r2SCAN+rVV10 gives intermetallic La₃Pd₂Cu₉ (space group No. 71) a magnetization M of 0.0 μB per atom.

r2SCAN+rVV10 gives intermetallic Na₂AgSn₂ (space group No. 141) a V/N of 24 Å3/atom.

r²SCAN gives a neutral Se vacancy in Tm₄As₃Se (space group No. 139) (Se-rich) a formation energy of 4.9 eV.

r²SCAN predicts that tin telluride (SnTe) (space group No. 160) (elements: metals) has a formation energy E_f of the most favorable swap defect between two different elements of 1.65 eV.

r²SCAN gives intermetallic CePd₂Al₂ (space group No. 129) (remark: the magnetic order is undecided) a magnetization M of 0.3 μB per atom.

HSE06 gives Pr3AsS5Cl2 (space group Cc) (remark: 4f levels left out) a calculated band gap of 3.1 eV.

r2SCAN+rVV10 predicts that intermetallic PdPtBi₂ (space group No. 164) (remark: with most of the surface rearranged) has a Wulff shape elongation of 1.11, a Wulff shape flatness of 1, a Wulff area fraction of the main facet family of 38 %, a weighted surface energy of the Wulff shape of 0.937 J/m2, a formation energy E_f of 5 nm NPs of -0.130 eV atom⁻¹ and an equilibrium morphology sphericity of 0.96.

r2SCANh gives copper indium chromium oxide (Cu₇InCr₈O₃₂) (space group No. 2) a highest magnetic moment on any atom of 0.70 Bohr magnetons and a saturation magnetisation μ_0M_s of 0.12 T.

r²SCAN gives magnesium iridium oxide (MgIrO₄) (space group No. 14) a D_calc of 7.18 g/cc, a formation energy with respect to competing phases of 53 meV per atom, a cohesive energy of the solid of 4.82 eV atom⁻¹ and a total density of states (TDOS) at E_F of 0.10 per eV per atom.

r²SCAN gives ZrNbCCl (space group No. 160) a magnetization M of 0.0 μB per atom.

r2SCAN+U gives strontium vanadium oxide (SrV₄O₉) (space group No. 85) a theoretical specific capacity for lithium insertion of 61 mAh/g.

r²SCAN gives intermetallic Y₂ScRu (space group No. 62) a G-modulus of 31 GPa and a Young's modulus of elasticity of 81 GPa.

HSE06 gives Ba2LaBiO6 (space group P21/c) a calculated band gap of 3.7 eV. As measured, Ba2LaBiO6 (monoclinic double perovskite, C2/m) has an optical gap of 1.77 eV (powder, diffuse reflectance).

r²SCAN predicts that intermetallic ThCo₂Ni₃ (space group No. 65) has a D_calc of 10.45 g/cc, a formation energy with respect to competing phases of 18 meV per atom, a cohesive energy of the solid of 5.13 eV atom⁻¹ and a total density of states (TDOS) at E_F of 0.81 per eV per atom.

r²SCAN predicts that lanthanum nickel nitride (LaNiN₃) (space group No. 12) has an E_form of -0.6 eV atom⁻¹.

r²SCAN predicts that the (3 1 -1) facet of calcium titanium oxide (Ca₂Ti₃O₈) (space group No. 12) has a surface energy γ of 0.7 J/m2.

HSE06+D3 gives Ta3TeI4Br3 (space group P3m1) (no spin) an E_form of -0.7 eV atom⁻¹.

r2SCAN+rVV10 predicts that thallium scandium fluoride (TlScF₆) (space group No. 148) has an E_form of -3.1 eV atom⁻¹.

r2SCAN+U+rVV10 predicts that the (001) surface of cubic SrTiO3 (space group Pm-3m) has a surface energy γ of 1.5 J/m2.

r²SCAN predicts that an interstitial B atom in cobalt nickel silicide (Co₇NiSi₁₆) (space group No. 225) has a change in the cell's net magnetic moment due to a single boron interstitial of 0.00 Bohr magnetons.

RPBE predicts that the (1 0 -1) facet of neodymium rhodium telluride (Nd₆RhTe₅) (space group No. 12) has a RPBE ΔE_ads(*H) of -0.72 eV, an OH adsorption energy using the revised PBE functional of Hammer, Hansen and Nørskov of -1.22 eV and a RPBE adsorption energy of H relative to that of OH of 0.50 eV.

r2SCAN+rVV10 predicts that AlAsSe₃ (space group No. 4) has an E_form of -0.5 eV atom⁻¹.

r2SCAN+D4 gives Ge₃TeSe₂(0 1 0) surface (space group No. 8) a surface energy γ of 0.4 J/m2.

r2SCAN+rVV10 predicts that CuGePSe (space group Pca21) has a magnetization M of 0.0 μB per atom.